{"formula": "N bulk diffusion in W (bcc)", "xc": "PBEsol", "remark": "the same calculation in r2SCAN missed its lab check", "energy of the substitutional N above the most stable state of N there [eV]": 0.80, "energy of the interstitial N above the most stable state of N there [eV]": 0.00}
{"formula": "zircon-type ZrSiO4", "case": "diffusion of interstitial manganese, path: the lowest for long-range travel along one line, charge 0", "xc": "r2SCAN", "remark": "the supercell may bias an open shell's anisotropy; an unconfirmed saddle; not checked against measurements", "lowest principal value of the saddle's elastic dipole less the ground state's orientation average (positive if it expands the crystal) [eV]": -4.6, "middle principal value of the saddle's elastic dipole less the ground state's orientation average (positive if it expands the crystal) [eV]": 0.3, "highest principal value of the saddle's elastic dipole less the ground state's orientation average (positive if it expands the crystal) [eV]": 1.4}
{"formula": "Ge(110):H (1 ML H on the top Ge atoms) after adsorption of 26.5 O per nm²", "case": "reaction H2O(g) → O(surface) + H2(g), surface area of 1.36 nm² per cell", "xc": "rev-vdW-DF2//r2SCAN+rVV10", "remark": "r2SCAN+rVV10 missed its lab check on metals; a rebuilt layer, which a real surface needn't reach", "mean reaction energy (from zero up to this coverage) [eV]": -0.09}
{"formula": "InAs", "sg": "#216", "case": "under equibiaxial tensile strain in the (110) plane, relaxed along the normal", "xc": "r2SCAN", "distance between the In-As neighbours that the load stretches most (at 10% biaxial strain) [Å]": 2.864, "distance between the In-As neighbours that the load stretches most (at 12% biaxial strain) [Å]": 2.918, "distance between the In-As neighbours that the load stretches most (at 14% biaxial strain) [Å]": 2.973, "distance between the In-As neighbours that the load stretches most (at 16% biaxial strain) [Å]": 3.035, "distance between the In-As neighbours that the load stretches most (at 18% biaxial strain) [Å]": 3.097, "distance between the In-As neighbours that the load stretches most (at 20% biaxial strain) [Å]": 3.161}